gaseous TaCl4(SMe)⁻, doublet, anion of: tetrachloro(methanethiolato)tantalum by ωB97X-D3(BJ) => widest angle at tantalum between Ta–Cl and Ta–S bonds 115 deg